Computed values

[r²SCAN] orthorhombic AgI₂K₅O₂ (space group #55): total magnetic moment per atom = 0.00 μB/atom
[GGA-PBEsol] Ni₃SiTa₂ Laves phase: total magnetic moment per atom = 0.00 μB/atom
[r²SCAN+rVV10] rhombohedral F₆SrTi (space group #148): total magnetic moment per atom = 0.00 μB/atom
[r²SCAN+rVV10] trigonal O₆Pd₂Th (space group #162): total magnetic moment per atom = 0.00 μB/atom
[r²SCAN+rVV10] tetragonal As₂Cs₂FeMn (space group #115) (remark: the magnetic order is undecided): total magnetic moment per atom = 0.00 μB/atom
[GGA-PBEsol] hexagonal AcI₃ (space group #176): total magnetic moment per atom = 0.00 μB/atom
[r²SCAN+U] monoclinic NaNi₂O₄ (space group #10) (remark: the magnetic order is undecided): total magnetic moment per atom = 0.00 μB/atom
[r²SCANh] cubic C₂N₂Zn (space group #215): total magnetic moment per atom = 0.00 μB/atom
[r²SCAN+U] BeMnF4 (space group I41/amd): total magnetic moment per atom = 0.00 μB/atom
[r²SCAN] monoclinic O₅TeW (space group #4): total magnetic moment per atom = 0.00 μB/atom
[HSEsol] tetragonal F₆Pb₂RbTl (space group #99): total magnetic moment per atom = 0.00 μB/atom
[r²SCAN] monoclinic AlBiMg₂O₆ (space group #12): total magnetic moment per atom = 0.00 μB/atom